Simulation summary

Al3Pd12Sb (P4/mmm, No. 123) by DFT-r2SCAN -> G 53.2 GPa, elastic modulus (E) 145 GPa, ν 0.36, density 10.3 g/cc, bulk modulus under hydrostatic loading 177 GPa, universal anisotropy 1.5
GaMg14Sn (P4/mmm, No. 123) by DFT-r2SCAN -> ε_2^inter(3 eV) 4.7, ε_2^inter(5 eV) 0.93
C22H40N14S4 (P-1, No. 2) by r2SCAN+rVV10 -> ΔE_hull 122 meV/atom, E_coh per atom 4.42 eV/atom, density 1.38 g/cc
Y4Ru3Zn (P4/mmm) by DFT-r2SCAN -> E_f -0.36 eV/atom
CeNiRhSi2 (P4/nmm) by DFT-r2SCAN -> per-atom electron population of the occupied Rh(4d) states 8.3, DOS-weighted average of E − E_F over occupied Rh 4d states -3.23 eV, per-atom electron population of the occupied Si(3p) states 2.8, DOS-weighted average of E − E_F over occupied Si 3p states -3.48 eV
H9Rb2Re (P-62m, No. 189) by DFT-r2SCAN -> m_e* 1.90 m₀
AlFeHfRu (F-43m, No. 216) by DFT-r2SCAN -> Fe spin moment magnitude (with SOC) 1.84 Bohr magnetons
Ca5HSn3 (I4/mcm, No. 140) by DFT-r2SCAN -> average net Bader charge per Ca atom 1.36 e, average net Bader charge per Sn atom -1.99 e, average net Bader charge per H atom -0.83 e
C8H13NO5S (Cmc21, No. 36) by r2SCAN+rVV10 -> per-atom electron population of the occupied N(2p) states 3.7, centroid of the occupied N 2p PDOS (E_VBM = 0) -4.16 eV, per-atom electron population of the occupied S(3p) states 2.6, centroid of the occupied S 3p PDOS (E_VBM = 0) -4.80 eV
Ba2Zn (I4/mmm, No. 139) by r2SCAN+rVV10 -> barium electric field gradient (V_zz) 1.00 ×10²¹ V/m², barium electric field gradient (EFG) asymmetry parameter 0.00, size of the Ba NMR quadrupolar coupling C_Q 5.72 MHz, highest-frequency Ba NQR line 2.86 MHz, zinc electric field gradient (V_zz) 1.00 ×10²¹ V/m², zinc electric field gradient (EFG) asymmetry parameter 0.00
Ag2BaCl8 (I422, No. 97) by r2SCAN+rVV10 -> ΔE_hull 69 meV/atom, E_coh per atom 2.84 eV/atom, density 3.43 g/cc
ordered MgTe0.5S0.5 (R3m, No. 160) by r2SCAN+rVV10 -> elastic stiffness constant C11 73.5 GPa, elastic stiffness constant C12 34.0 GPa, elastic stiffness constant C13 30.3 GPa, elastic stiffness constant C33 82.4 GPa, elastic stiffness constant C44 13.2 GPa, elastic stiffness constant C14 -6.8 GPa
Ba8CaSr2 (C2/m, No. 12) by DFT-r2SCAN -> elastic stiffness constant C11 22.2 GPa, elastic stiffness constant C12 1.7 GPa, elastic stiffness constant C13 4.0 GPa, elastic stiffness constant C22 21.3 GPa, elastic stiffness constant C23 6.3 GPa, elastic stiffness constant C33 17.2 GPa
Au10CaZn2 (Fmmm, No. 69) by DFT-r2SCAN -> ħω_p 5.31 eV, √⟨v_F²⟩ 8.35 ×10⁵ m/s, ρ·λ 15.2 ×10⁻¹⁶ Ω m², min. plasma freq. 5.05 eV, maximum plasma energy ħω_p 5.51 eV, product of bulk resistivity and mean free path (ρ_0λ) along the optimal axis 13.5 ×10⁻¹⁶ Ω m²
Gd6NpO12 (R-3) by r2SCAN shifted to the HSE06 gap -> direct-transition absorption onset at α = 1 × 10⁴ cm⁻¹ 4.04 eV, theoretical E_onset − E_g 0.33 eV, direct-transition absorption onset at α = 10 × 10⁴ cm⁻¹ 4.58 eV, optical absorption coefficient for vertical transitions at a wavelength of 589 nm 0.00 per μm, maximum theoretical PV efficiency for a 0.5-micrometer-thick absorber (direct absorption only) 0.1 %
Cs2ThBr6 (Fm-3m) by r2SCAN+rVV10 -> E_f -2.08 eV/atom
CuH4Li3 (Pmn21, No. 31) by DFT-r2SCAN -> average QTAIM atomic volume of Li 3.6 Å³, average QTAIM atomic volume of Cu 17.3 Å³, average QTAIM atomic volume of H 11.0 Å³
Se3Y4Zn (Pm-3m, No. 221) by DFT-r2SCAN -> bulk modulus B_0 76 GPa
C20H34N2NiO10 (P-1, No. 2) by r2SCAN+rVV10 -> density-of-states mass of conduction electrons 13 m₀, effective DOS N_c (T = 300 K) 1.2e+21 cm^-3, CB1–CB2 separation within the CBM spin channel 0.59 eV, energy offset to the CBM of the other spin channel 0.00 eV, valence band DOS mass 10 m₀, VB effective density of states at room temperature 8e+20 cm^-3
Ca2InRuO6 (C2/m), 99Ru Mössbauer spectrum by DFT-r2SCAN -> Ru isomer shift δ (vs. Ru metal) 0.06 mm/s, Ru quadrupole coupling constant -0.05 mm/s, ruthenium electric field gradient (V_zz) -0.64 ×10²¹ V/m², ruthenium electric field gradient (EFG) asymmetry parameter 0.03
ordered Ag3Ta0.5Nb0.5S4 (P-4m2, No. 115) by r2SCAN+rVV10 shifted to the HSE06 gap -> theoretical E_onset − E_g 0.34 eV, direct-transition absorption onset at α = 10 × 10⁴ cm⁻¹ 3.36 eV, optical absorption coefficient for vertical transitions at a wavelength of 589 nm 0.00 per μm, maximum theoretical PV efficiency for a 0.5-micrometer-thick absorber (direct absorption only) 5.5 %
C12H14MnN4O14 (P-1) by r2SCAN+U+rVV10 shifted to the HSE06 gap -> real part of the refractive index at 589 nm with the electric field 46° off the a axis 1.20, index of refraction at 589 nm for light polarized 50° from the c-axis 1.58, index of refraction at 589 nm for light polarized 41° from the c-axis 1.97
InSTe (P21/c, No. 14) by DFT-HSE06 -> theoretical min. direct gap 1.04 eV, theoretical E_g^SOC 0.48 eV, theoretical SOC-corrected minimum direct gap 1.03 eV
Fe2O9Sr3Y (P-3m1, No. 164) by r2SCAN+U -> elastic stiffness constant C11 239 GPa, elastic stiffness constant C12 97.5 GPa, elastic stiffness constant C13 88.8 GPa, elastic stiffness constant C33 182 GPa, elastic stiffness constant C44 78.2 GPa, elastic stiffness constant C14 7.3 GPa
BiF5K2 (Pnma, No. 62) by r2SCAN shifted to the HSE06 gap+SOC -> direct-transition absorption onset at α = 1 × 10⁴ cm⁻¹ 5.62 eV, theoretical E_onset − E_g 0.11 eV, direct-transition absorption onset at α = 10 × 10⁴ cm⁻¹ 5.80 eV, optical absorption coefficient for vertical transitions at a wavelength of 589 nm 0.00 per μm, maximum theoretical PV efficiency for a 0.5-micrometer-thick absorber (direct absorption only) 0.0 %
Cl6CsCu2Sb (R-3, No. 148) by r2SCAN+rVV10 shifted to the HSE06 gap -> direct-transition absorption onset at α = 1 × 10⁴ cm⁻¹ 3.51 eV, theoretical E_onset − E_g 0.19 eV, direct-transition absorption onset at α = 10 × 10⁴ cm⁻¹ 3.66 eV, optical absorption coefficient for vertical transitions at a wavelength of 589 nm 0.00 per μm, maximum theoretical PV efficiency for a 0.5-micrometer-thick absorber (direct absorption only) 1.1 %
Mo5NiTi6 (Cmmm, No. 65) by DFT-r2SCAN -> unscreened free-electron (Drude) plasma energy 4.93 eV, minimum unscreened ħω_p over polarizations 3.89 eV, energy of the lowest plasmon mode 11.07 eV, −ε_1/ε_2 at 633 nm 0.34, fraction of incident sunlight absorbed by an opaque specimen 32 %, luminous transmittance of a 10 nm thick film 23 %
Fe2Na3Se4 (Pnma, No. 62) by DFT-r2SCAN -> m_e* along a 7.2 m₀, electron effective mass along [001] 8.2 m₀, electron effective mass along the b axis 9.1 m₀
Zn (P63/mmc, No. 194) by DFT-r2SCAN -> ε_2^inter(0.5 eV) 41, ε_2^inter(0.75 eV) 11, ε_2^inter(1 eV) 3.4, ε_2^inter(1.25 eV) 2.3, ε_2^inter(1.5 eV) 26, ε_2^inter(2 eV) 59
AmBiFeMnO6 (P21, No. 4) by DFT-HSE06 -> theoretical VBM–CBM gap 1.20 eV
AsGe3Nb12 (Pmmm, No. 47) by DFT-r2SCAN -> spectral reflectance R(λ) at 450 nm 55 %, spectral reflectance R(λ) at 550 nm 57 %, spectral reflectance R(λ) at 633 nm 57 %, spectral reflectance R(λ) at 650 nm 57 %
La3AuGe3 (Imm2) by DFT-r2SCAN -> bulk modulus B_0 72 GPa